{"compound": "dissociative electron attachment to gas-phase CoHCl2 yielding CoHCl⁻ + Cl", "method": "B2GP-PLYP-D3(BJ)//ωB97X-D3(BJ)", "remark": "not checked against measurements; spin-contaminated", "thermochemical threshold energy at 0 K [eV]": 0.13}
{"compound": "reaction SiFI(g) + e⁻ → SiI⁺(g) + F(g) + 2e⁻", "method": "ωB97M-V//ωB97X-D3(BJ)", "remark": "not checked against measurements", "thermochemical threshold energy at 0 K [eV]": 13.30}
{"compound": "gas-phase ion-pair formation e⁻ + GaH2(OtBu) → GaH(OtBu)⁺ + H⁻ + e⁻", "method": "r2SCAN-D4//ωB97X-D3(BJ)", "remark": "not checked against measurements", "thermochemical threshold energy at 0 K [eV]": 9.30}
{"compound": "dissociative electron capture by gaseous HfF4(C2H4) to form the HfF4⁻ anion and neutral C2H4", "method": "B2GP-PLYP-D3(BJ)//ωB97X-D3(BJ)", "remark": "not checked against measurements", "thermochemical threshold energy at 0 K [eV]": -0.02}